Simulation summary

| crystal | space group | system | functional | remark | result |
|---|---|---|---|---|---|
| LiBSnO4 | I-4 | - | PBEsol | - | VRH shear modulus G 40.84 GPa; VRH Young's modulus 104.9 GPa; single-crystal elastic constant C11 146.9 GPa; single-crystal elastic constant C12 46.92 GPa; single-crystal elastic constant C13 61.41 GPa |
| cubic Fe₄RuV | F-43m | on the lattice of TaRuFe4 | AM05 | doubtful | magnetic moment per atom 1.26 Bohr magnetons per atom |
| Cd2Zn2S3Se | Pmm2 | - | PET-OMat-S (machine-learned potential) | without LO-TO splitting | highest optical phonon frequency at Γ 293 1/cm |
| monoclinic AuAsTe₄ | C2/m | at 1.5 GPa | HSE06 | - | theoretical E_gap 0.00 eV |
| SrHfSb | I4/mmm | - | r2SCAN | - | electronic DOS in a window of about ±0.2 eV centered on the Fermi energy 0.760 states/eV per atom |
| V4AuAlC2 | P-6m2 | - | PET-OMat-S (machine-learned potential) | - | single-crystal elastic constant C44 91.06 GPa; ν_VRH 0.260; polycrystalline P-wave velocity 6.245 km/s; transverse acoustic velocity v_T in polycrystalline form 3.557 km/s; θ_D from elastic constants 509.6 K |
| orthorhombic ZnRh₂Mo | Pmmm | - | HSE06 | - | bulk modulus B_0 236 GPa |
| CaSiF6 | R-3 | - | PET-MAD-S 1.6 (machine-learned potential) | - | bulk modulus B_0 14 GPa |
| rock-salt ScP | Fm-3m | - | PET-OMAD-S (machine-learned potential) | - | polycrystalline P-wave velocity 7.162 km/s; transverse acoustic velocity v_T in polycrystalline form 4.150 km/s; θ_D from elastic constants 522.7 K |
| tetragonal ZrGeO₄ | I-4m2 | - | PBEsol | - | VRH shear modulus G 55.07 GPa; VRH Young's modulus 149.9 GPa; single-crystal elastic constant C11 306.9 GPa; single-crystal elastic constant C12 100.8 GPa; single-crystal elastic constant C13 136.8 GPa |
| ZrCoZn | Cmcm | +1.6% uniaxial strain along [001], other dimensions held | MACE-MPA-0 (machine-learned potential) | - | lowest optical-branch frequency at the BZ center (negative for an imaginary mode) 115.2 1/cm |
| Y2Al2Se | R-3m | on the lattice of Y2Ga2Se | PBEsol | - | intrinsic resistivity at 300 K 31.5 μΩ-cm |
| tetragonal In₂SSe₂ | I4₁md | - | LDA | - | CBM effective mass 0.19 m0 |
| MoSiGe | P3212 | +1.5% biaxial strain in the (0001) plane, other dimensions held | PET-MAD-S 1.6 (machine-learned potential) | without LO-TO splitting | highest optical phonon frequency at Γ 341 1/cm |
| monoclinic Sn₂TiSe₆ | C2/m | -3.6% uniaxial strain along [010] | rVV10 | - | theoretical E_gap 0.00 eV |
| trigonal In₂Ag₂MgLa | P-3m1 | on the lattice of SrMgAg2In2 | PBEsol | - | c-axis resistivity–mean free path product 16.27 10⁻¹⁶ Ω m² |
| trigonal RhIrBaO₆ | P312 | -0.5% uniaxial strain along [0001] | HISS+SOC | - | ΔE vs. the undeformed cell 0.110 meV per atom; uniaxial normal stress (compression negative) -0.469 GPa |
| tetragonal CdTl₂GeS₄ | I-42m | - | SCAN+rVV10 | - | mean atomic volume 24.5 Å3/atom |
| rhombohedral Cd₃Mg₂SeTe₄ | R3m | +0.8% biaxial strain in the (10-10) plane | PBEsol | - | ΔE vs. the undeformed cell 0.757 meV per atom; mean biaxial stress (tension positive) 0.466 GPa |
| orthorhombic PbBa₂F₆ | Immm | +0.8% biaxial strain in the (010) plane | PBEsol | without LO-TO splitting | highest optical phonon frequency at Γ 306 1/cm |
| tetragonal InZnRh₂ | P4/mmm | - | r²SCAN+D3(BJ) | - | electronic DOS in a window of about ±0.2 eV centered on the Fermi energy 0.306 states/eV per atom; ⟨v_F⟩ 6.467 10⁵ m/s |
| TaNiSi | P-6m2 | - | MACE-MPA-0 (machine-learned potential) | - | mean atomic volume 13.5 Å3/atom |
| orthorhombic PtFe₅ | Cmmm | - | HSE06 | - | magnetic moment per atom 2.62 Bohr magnetons per atom |
| trigonal GaIn₃B₂Sb₆ | P3m1 | - | PET-OMat-S+D3(BJ) (machine-learned potential) | - | bulk modulus B_0 50 GPa |